Calculated properties

Within r²SCAN, Sr4TeS3 in #221 is found to have an average electron effective mass of 0.40 m_0.
Within HSE06@PBE, N substituting for O in LiBiO3 in R-3c (16.7% N) is found to have a calculated widest gap in the density of states around E_F of 1.558 eV, a calculated occupied-unoccupied gap of 1.002 eV, a total spin magnetic moment of the cell of 1 μ_B and a largest single-site spin moment (m_max) of 0.339 μ_B. Experiment gives undoped LiBiO3 (Pccn) an optical gap of 1.8 eV (diffuse reflectance).
Within GGA-PBEsol, a (10-10)-oriented surface of NiAs-type CuSn (14.3 Å thick) (remark: doubtful) is found to have a density of states N(E) averaged over approximately E_F ± 0.2 eV of 0.364 states/eV per atom.
Within GGA-PBE, Al3GaP2Sb2 in #160 is found to have a cell volume per atom of 25 Å³ per atom.
Al3InO6 in #146 was studied in PW91, where its cell volume per atom equals 10 Å³ per atom.
Al4CuRh in #97 was studied in GGA-PBE, where its frequency of the lowest Γ-point optical mode (negative values denote imaginary frequencies) equals 133.9 cm⁻¹.
C substituting for N in Hf2N2S in P-3m1 (8.33% C) was studied in GGA-PBE (remark: doubtful: the moment doesn't fit the electron count, so bands are partly filled on this k-mesh), where its total spin magnetic moment of the cell equals 0.504 μ_B and its largest single-site spin moment (m_max) equals 0.111 μ_B.
Within DFT-LDA, a neutral H_i center in ZnLi6O4 in #137 (44-atom supercell) is found to have a total spin magnetic moment of the cell of 0.926 μ_B and a largest single-site spin moment (m_max) of 0.221 μ_B.
Within GGA-PBE, a neutral Pt interstitial in PtNi3Ge2Si2 in Pm (32-atom cell, from the pure elements) is found to have a ΔE_f of 0.4 eV.
Zr substituting for Hf in HfOs2 in P63/mmc (1 in 12) was studied in GGA-PBE, where its density of states N(E) averaged over approximately E_F ± 0.4 eV equals 0.896 states/eV per atom.
Within GGA-PBEsol, BaSnS2 in P21/c (remark: doubtful: it includes the strain energy of another functional's geometry) is found to have a formation energy of -1.3 eV/atom.
Ga2TeSe in #186 was studied in r²SCAN+D3(BJ), where its lattice parameter a equals 3.920 Å and its lattice constant c equals 16.59 Å.